Compound  Space group  System  Method  Remark  Result
ZnHg₂Be₂S₅  I-4m2, No. 119  -  r2SCAN  without LO-TO splitting  highest phonon wavenumber at q = 0 (without LO–TO splitting) 569 1/cm
LiTi₂  I4/mmm, No. 139  on the lattice of Ti2Ag  PET-OMAD-S (machine-learned potential)  -  wavenumber of the lowest-lying optical phonon at the Brillouin zone centre (negative if imaginary) 202.2 1/cm